La3W2N6 [I4/mmm], neutral La interstitial, 33-atom cell, from the pure elements by r²SCAN+SOC (remark: doubtful: it includes the strain energy of another functional's geometry) → defect formation enthalpy ΔHf 4.24 eV
TaRuO4(100) [I41md, #109], film thickness 10.2 Å by LDA → net spin moment 0.09 μB/atom
SbGaS2Te [Cc, #9] by r²SCAN → computed largest energy gap near the Fermi level 1.279 eV, computed gap between the highest occupied and lowest unoccupied levels 1.279 eV
HfAgZn14 [Amm2, #38], neutral Ag-on-Zn antisite defect (next to 11 Zn), supercell of 32 atoms by mTASK → electronic density of states near the Fermi level (within about 0.4 eV) 0.252 states/eV per atom
MgZr2Au3, slab model of the (101) surface, film thickness ca. 12 Å, Miller indices {301} referred to the underlying tetragonal lattice by vdW-DF-C09 → workfunction 3.74 eV
Ti4GeN3 [P63/mmc], Sn substituting for Ge, 25% Sn by PBEsol → electronic density of states near the Fermi level (within about 0.4 eV) 0.456 states/eV per atom
BaIrPdIn2 [P4/nmm, #129], neutral In monovacancy (4-fold site), supercell of 30 atoms by PBEsol → electronic density of states near the Fermi level (within about 0.4 eV) 0.503 states/eV per atom
Sb4Se3Te3 [Immm, #71] by HSE06 → computed bandgap 0.00 eV [expt.: Sb2Se1.5Te1.5 (alloy): optical gap = 0.09 eV (optical properties)]